With r²SCAN+rVV10, we obtain for the reaction O-P(NMe2)2* + H2O → O-P(NMe2)(OH)* + HNMe2 (co-reactant's ligand exchange; following O-H* + P(NMe2)3 → O-P(NMe2)2* + HNMe2; the grafted P is bonded to one O of the surface) on α-cristobalite SiO2(101) with 4.9 single silanols per nm² (1.63 nm² cell) (remark: not checked against measurements) an adsorption energy before reaction (negative if bound) of -0.81 eV, a reaction energy (from the separated reactants to the separated products) of -0.05 eV, a reaction energy (from the separated reactants to the adsorbed products, before desorption) of -0.85 eV and a desorption energy of the gaseous product of 0.80 eV.
With HSE06-D3(BJ)//r²SCAN+rVV10 with a ωB97M-V cluster correction, we obtain for the etch step (*Ge)Ge(OH)3 + HCl(g) → *GeH + GeCl(OH)3(g) (HCl breaking the last Ge-Ge back bond) on H-Ge(111) surface with each top Ge atom singly terminated (1.25 nm² surface cell) (remark: not checked against measurements) an adsorption energy before reaction (negative if bound) of -0.37 eV, a reaction energy (from the separated reactants to the separated products) of 0.12 eV, a reaction energy (from the separated reactants to the adsorbed products, before desorption) of -0.24 eV and a desorption energy of the gaseous product of 0.35 eV.